formula; system; functional; remark; result
chlorinated monoclinic HfO2(-111), with 2.3 terminal Cl and 6.9 bridging Cl per nm²; etch step *HfCl3 + HCl(g) → *HfCl3-Cl + H (on 1 O) (HCl splitting its H-Cl bond), 1.31 nm² cell; r²SCAN+rVV10; includes the strain of a crowded layer; "r(Hf-Cl) at the TS, bond formed 2.86 angstrom; interatomic Cl-H distance in the activated complex (bond cleaved by the reaction) 1.64 angstrom; lower bound on the barrier's imaginary frequency along the reaction coordinate at the transition state 747 cm⁻¹"
clean C54-TiSi2(001); reaction HfCp2Cl2 → Hf(C5H5)2Cl* + Cl* (HfCp2Cl2 = dichlorobis(cyclopentadienyl)hafnium), in-plane cell area 1.57 nm²; r²SCAN+rVV10; the slab has a lower form; "Hf–Cl separation at the saddle point for the bond that breaks 3.29 angstrom; lower bound for the imaginary normal-mode frequency of the first-order saddle point 53 cm⁻¹"